Crystal	Symmetry	System	Functional	Remark	Sc impurity formation energy in the Ni-rich limit, referenced to bulk Sc [eV]	Sc impurity formation energy in the Si-rich limit, referenced to bulk Sc [eV]
Ni3Si	Pm-3m	Sc on Si's site, rich limits set by the pure elements or spontaneous vacancies, ignoring other compounds	PBEsol on r²SCAN geometries	not checked against measurements	-1.29	0.83